DFT-r2SCAN predicts that Ir-doped Σ3 (111)[1-10] symmetric tilt grain boundary of fcc Cu (areal solute density 1/0.66 nm⁻²) (remark: this method missed its lab check) has a segregation energy from a substitutional site in bulk Cu (negative if bound) (most stable site) of 0.04 eV.